DFT results

| Compound | Theory | Remark | Energy of substitutional Co relative to the lowest-energy Co configuration there [eV] | Relative stability of the Co_Cu–V_Cu pair (energy above the most stable Co state there) [eV] | ΔE of the Co interstitial or interstitialcy vs. the most stable Co configuration there [eV] |
|---|---|---|---|---|---|
| Co diffusion along the Σ13 (431)[-111] symmetric tilt grain boundary in fcc Cu | r²SCAN | this method missed its lab check | 0.00 | 0.13 | 0.12 |